Within r2SCAN, Fe2Co2Pd3 (R3m) (+2.4% biaxial strain in the (0001) plane) is found to have a net magnetic moment of 1.55 μB per atom.

Within r2SCAN, tetragonal PuSe₂ (P4/nmm, no. 129) ((001) plane strained biaxially by +0.5%) is found to have a net magnetic moment of 1.64 μB per atom.

Na2MnS2 (Ibam) (on the lattice of Na2CoS2) was studied in PBEsol, where its net magnetic moment equals 0.98 μB per atom.

orthorhombic FePt₂B (Pnma, no. 62) (at the lattice parameters of FeCo₂B) was studied in SOGGA, where its net magnetic moment equals 0.35 μB per atom.

Within r2SCAN, trigonal MgMnTeO₆ (P312, no. 149) (remark: not the ground state) is found to have a net magnetic moment of 0.33 μB per atom.

B20 CrGe (P213) (spins parallel) was studied in optB86b-vdW, where its net magnetic moment equals 0.43 μB per atom.

Within LAK, tetragonal Mn₂IrCo₂PdGa₂ (P-4m2, no. 115) is found to have a net magnetic moment of 1.22 μB per atom.

Fe2Se3 (R-3) (spins ferromagnetic) was studied in HSE06, where its net magnetic moment equals 0.62 μB per atom.

Within r2SCAN, orthorhombic LaVO₃ (Imma, no. 74) is found to have a net magnetic moment of 0.40 μB per atom.

tetragonal YMn₂Co₂ (I4/mmm, no. 139) was studied in PBEsol (remark: not the ground state), where its net magnetic moment equals 1.03 μB per atom.

Within PBEsol, tetragonal CoAg₆Al (P4/mmm, no. 123) ((001) plane strained biaxially by +1.5%) is found to have a net magnetic moment of 0.00 μB per atom.

orthorhombic Ru₃CoPt₂Ni₂ (Pmmm, no. 47) was studied in r2SCAN, where its net magnetic moment equals 0.88 μB per atom.